First-principles data

## free-standing (100) slab of polar orthorhombic (Pca21) Hf0.5Zr0.5O2 with 6 cation layers, polar axis along c, alternating Hf and Zr planes, 2 HF adsorbed per 26 Å² surface cell on each side
one-shot HSE06 on r²SCAN+rVV10 orbitals and geometries results
remark: not checked against measurements; the bare film is only metastable
adsorption energy per HF relative to the bare film (negative if favorable): -1.793 eV

## antipolar o-ZrO2 (001) film (Pbca, freestanding, 6 cation layers thick), Miller indices referred to a 10.1 × 5.3 × 5.1 Å cell, 5 H2O adsorbed per 53 Å² surface cell on each side
LDA on r²SCAN+rVV10 geometries results
remark: the same calculation in r2SCAN+rVV10 missed its lab check; the bare film is only metastable
adsorption energy per H2O relative to the bare film (negative if favorable): -1.859 eV